Compound	System	Theory	Remark	Result
SiF₃-SnH₃ + HO₂⁻ reaction in aqueous solution (Si–Sn bond oxidation, SiGeSn cluster model)	stepwise oxidative pathway, 1 M etchant, 3 added explicit waters	ωB97M-V/C-PCM//B3LYP-D4	this method missed its lab check; the change with temperature is unreliable; B3LYP-D4 and ωB97M-V disagree, so the saddle may be misplaced	log10 of the Eyring rate per bond in s⁻¹ (80 °C, 1 mol/L of etchant) 5.8
aqueous oxidation of the Si-Si bond of SiH2(OH)-Si(SiH3)(GeH3)2 (a cluster model of SiGe) by HO2⁻	stepwise oxidative pathway, 1 M etchant, 3 added explicit waters	r2SCAN-D4/SMD//B3LYP-D4	this method missed its lab check; the change with temperature is unreliable	log10 of the Eyring rate per bond in s⁻¹ (80 °C, 1 mol/L of etchant) 7.9
the aqueous cleavage of the Ge-H bond of GeH(GeH3)F-H (a cluster model of germanium) by OH⁻	3 further explicit waters, etchant at 1 mol/L, associative path	LC-ωPBE-D3(BJ)/SMD//B3LYP-D4	this method missed its lab check; the change with temperature is unreliable; rough, as its top isn't a saddle; ωB97M-V's barriers for Ge and SiGe are far above those from measured etch rates	log10 of the Eyring rate per bond in s⁻¹ (80 °C, 1 mol/L of etchant) -3.9
Ge–H bond cleavage by F⁻ in the germanium cluster model GeH(GeH₃)₂–H in aqueous solution	microsolvated by 2 additional H2O, c(etchant) = 1 mol/L, direct path without an adduct	r2SCAN-D4/SMD//B3LYP-D4	this method missed its lab check; the change with temperature is unreliable; ωB97M-V's barriers for Ge and SiGe are far above those from measured etch rates	log10 of the Eyring rate per bond in s⁻¹ (80 °C, 1 mol/L of etchant) -10.3
Si–Si bond scission by HF₂⁻ in water for the silicon model cluster Si(SiH₃)₂(OH)–SiH₃	microsolvated by 6 extra waters, 1 mol/L etchant, associative route	ωB97M-V/C-PCM//B3LYP-D4	this method missed its lab check; the change with temperature is unreliable	log10 of the Eyring rate per bond in s⁻¹ (80 °C, 1 mol/L of etchant) -0.6
the aqueous cleavage of the Ge-Ge bond of Ge(GeH3)2F-GeH3 (a cluster model of germanium) by water	3 further explicit waters, in pure water, direct path with no adduct	r2SCAN-D4/SMD//B3LYP-D4	this method missed its lab check; the change with temperature is unreliable; a lower path may exist; ωB97M-V's barriers for Ge and SiGe are far above those from measured etch rates	log10 of the Eyring rate per bond in s⁻¹ (80 °C, in pure water) -10.0; log10 of the Eyring rate per bond in s⁻¹ (160 °C, in pure water) -7.2
the aqueous cleavage of the Si-O bond of Si(NH2)(OH)2-OSiH3 (a cluster model of silicon oxynitride) by F⁻	3 further explicit waters, etchant at 1 mol/L, associative path	ωB97M-V/C-PCM//B3LYP-D4	this method missed its lab check; the change with temperature is unreliable	log10 of the Eyring rate per bond in s⁻¹ (80 °C, 1 mol/L of etchant) 2.4
aqueous cleavage of the Sn-O bond of Sn(CH3)(OH)2-OSn(OH)2CH3 (a cluster model of a tin-oxo resist) by Cl⁻	3 added explicit waters, c(etchant) = 1 mol/L, via initial addition of the new group to the metal	r2SCAN-D4/SMD//B3LYP-D4	this method missed its lab check; the change with temperature is unreliable; the metal has fewer neighbors than in many solids, so may react far more easily than its film; the metal may hold too few waters; ωB97M-V's barriers on metals are below measured ones; forms with a further bridge, which can be much lower, were left out	log10 of the Eyring rate per bond in s⁻¹ (80 °C, 1 mol/L of etchant) 8.1
aqueous Si-N acid hydrolysis of Si(NH₂)(OH)₂-NHSiH₃ (SiN cluster model) with H₃O⁺	microsolvated by 3 extra waters, 1 mol/L etchant, associative route	PBE0-D3(BJ)/SMD//B3LYP-D4	this method missed its lab check; the change with temperature is unreliable; ωB97M-V's Si-N barriers are far below those from measured etch rates	log10 of the Eyring rate per bond in s⁻¹ (80 °C, 1 mol/L of etchant) 9.1; log10 of the Eyring rate per bond in s⁻¹ (160 °C, 1 mol/L of etchant) 8.8
aqueous cleavage of the Al-N bond of [Al(OH)3-NH2]⁻ (a cluster model of AlN in an alkali) by HF with H3O⁺	route starting with metal binding of the new group, in 1 M pre-associated etchant with 3 extra explicit solvent waters	ωB97M-V/C-PCM//B3LYP-D4	this method missed its lab check; the change with temperature is unreliable; the metal has fewer neighbors than in many solids, so may react far more easily than its film; the metal may hold too few waters; ωB97M-V's barriers on metals are below measured ones	log10 of the Eyring rate per bond in s⁻¹ (80 °C, 1 mol/L of preassociated etchant) 9.5
rupture of the Si–N linkage of Si(NHSiH₃)F₂–NHSiH₃ (a molecular model of silicon nitride) on reaction with the F⁻ ion in water	microsolvated by 3 extra waters, 1 mol/L etchant, associative route	LC-ωPBE-D3(BJ)/SMD//B3LYP-D4	this method missed its lab check; the change with temperature is unreliable; ωB97M-V's Si-N barriers are far below those from measured etch rates	log10 of the Eyring rate per bond in s⁻¹ (80 °C, 1 mol/L of etchant) 2.2
Si–N bond cleavage in Si(OH)₃-NHBH₂ (a cluster model of SiBN) by OH⁻ in aqueous solution	microsolvated by 3 extra waters, 1 mol/L etchant, associative route	r2SCAN-D4/SMD//B3LYP-D4	this method missed its lab check; the change with temperature is unreliable; ωB97M-V's Si-N barriers are far below those from measured etch rates	log10 of the Eyring rate per bond in s⁻¹ (80 °C, 1 mol/L of etchant) 1.9